Simulation summary

r²SCAN+rVV10 predicts that an unsupported 8-cation-layer HfO$_{2}$ (112) slab cleaved from the tetragonal P42/nmc phase (indexed on a 3.6 × 3.6 × 5.2 Å cell, with 4 H2O taken up on each face per 36 Å² cell) (remark: not checked against measurements; it may have no barrier to the lower form; only metastable) has an energy measured from the monoclinic (P21/c) bulk and a reservoir of free H$_{2}$O at 0 K of -52.0 meV per cation and an excess energy over the most stable geometry identified for the same slab of 96 meV per cation.